{"formula": "CaCd2P2", "sg": "P-3m1", "xc": "r2SCAN meta-GGA", "m*_DOS (electrons) [m0]": 0.18, "NC (300 K) [cm^-3]": 1.9e+18, "energy separation to the next conduction band [eV]": 0.09, "hole effective mass mh* [m0]": 0.48, "valence band DOS mass [m0]": 0.92, "Nv at 300 K [cm^-3]": 2.2e+19}
{"formula": "Mg2SBr2", "sg": "R-3m", "xc": "r2SCAN+rVV10", "m*_DOS (electrons) [m0]": 1.8, "NC (300 K) [cm^-3]": 5.9e+19, "energy separation to the next conduction band [eV]": 1.27, "hole effective mass mh* [m0]": 2.1, "valence band DOS mass [m0]": 4.9, "Nv at 300 K [cm^-3]": 2.7e+20}
{"formula": "Pb5Ge3O11", "sg": "P-6", "xc": "r2SCAN meta-GGA", "m*_DOS (electrons) [m0]": 7.4, "NC (300 K) [cm^-3]": 5.1e+20, "energy separation to the next conduction band [eV]": 0.20, "hole effective mass mh* [m0]": 14, "valence band DOS mass [m0]": 5.7, "Nv at 300 K [cm^-3]": 3.5e+20}
{"formula": "RbNa3Pa4S12", "sg": "Im-3", "xc": "r2SCAN+rVV10", "m*_DOS (electrons) [m0]": 16, "NC (300 K) [cm^-3]": 1.7e+21, "energy separation to the next conduction band [eV]": 0.00, "hole effective mass mh* [m0]": 3.5, "valence band DOS mass [m0]": 12, "Nv at 300 K [cm^-3]": 1.1e+21}
{"formula": "scandium gallium oxide (Sc3Ga5O12)", "sg": "Ia-3d", "xc": "r2SCAN meta-GGA", "m*_DOS (electrons) [m0]": 0.77, "NC (300 K) [cm^-3]": 1.7e+19, "energy separation to the next conduction band [eV]": 0.16, "hole effective mass mh* [m0]": 4.7, "valence band DOS mass [m0]": 8.2, "Nv at 300 K [cm^-3]": 5.9e+20}
{"formula": "Li6Hf2O7", "sg": "C2/c", "xc": "r2SCAN meta-GGA", "m*_DOS (electrons) [m0]": 1.1, "NC (300 K) [cm^-3]": 2.7e+19, "energy separation to the next conduction band [eV]": 0.00, "hole effective mass mh* [m0]": 2.0, "valence band DOS mass [m0]": 2.3, "Nv at 300 K [cm^-3]": 8.9e+19}
{"formula": "C4H8CuF2N2O2", "sg": "P2_1/c", "xc": "r2SCAN+rVV10", "m*_DOS (electrons) [m0]": 20, "NC (300 K) [cm^-3]": 2.3e+21, "CB1–CB2 separation within the CBM spin channel [eV]": 0.99, "hole effective mass mh* [m0]": 3.3, "valence band DOS mass [m0]": 8.4, "Nv at 300 K [cm^-3]": 6.1e+20}
{"formula": "C18H8Ag3N3O3", "sg": "C2/c", "xc": "r2SCAN+rVV10", "m*_DOS (electrons) [m0]": 3.5, "NC (300 K) [cm^-3]": 1.6e+20, "energy separation to the next conduction band [eV]": 0.03, "hole effective mass mh* [m0]": 2.5, "valence band DOS mass [m0]": 2.5, "Nv at 300 K [cm^-3]": 9.8e+19}